delafossite CuAlO$_2$ (R$\bar{3}$m); DFT-HSE06; theoretical E$_{gap}$: 3.49 eV
infinite-layer NdNiO$_2$; HSEsol (remark: doubtful); theoretical E$_{gap}$: 0.00 eV
Ba$_2$CdAs$_2$ (Ibam), shear strain of +1.5% between the [001] and [010] directions; SCAN+rVV10; theoretical E$_{gap}$: 0.96 eV
SrWNiAs$_2$ (I$\bar{4}$m2); HISS; theoretical E$_{gap}$: 0.00 eV
Ag2ZnSc2S5 (Cm); DFT-HSE06; theoretical E$_{gap}$: 2.59 eV
CaHfN$_2$O$_8$ (P$\bar{3}$), at the lattice parameters of SrHfN$_2$O$_8$; DFT-r2SCAN; theoretical E$_{gap}$: 4.25 eV
CeNi2In (Fm-3m); DFT-PBEsol; theoretical E$_{gap}$: 0.00 eV
SbP$_3$N$_4$ (Cm); DFT-PBEsol; theoretical E$_{gap}$: 0.00 eV
Na$_2$SrSe$_2$ (P$\bar{3}$m1), biaxial ε$_∥$ = -2%, (11$\bar{2}$0) plane; DFT-HSE06; theoretical E$_{gap}$: 3.38 eV
CF-type CaAl$_2$O$_4$; DFT-HSE06; theoretical E$_{gap}$: 6.77 eV
Sr4Hf3O10 (I4/mmm); TM; theoretical E$_{gap}$: 3.79 eV
CaNi$_2$Sb$_2$ (P4/nmm); HSE12s; theoretical E$_{gap}$: 0.00 eV
VNbO$_5$ (P4/nmm), +0.75% uniaxial deformation along [100]; HSE06+D3(BJ); theoretical E$_{gap}$: 2.77 eV
Ca$_3$Sc$_3$Si$_2$TaO$_{14}$ (P321); DFT-PBEsol; theoretical E$_{gap}$: 4.40 eV
In3AlGa2P3Sb3 (P31m); r2SCANh; theoretical E$_{gap}$: 0.76 eV
Ti$_8$Ru$_3$Ag (P4/mmm); DFT-r2SCAN; theoretical E$_{gap}$: 0.00 eV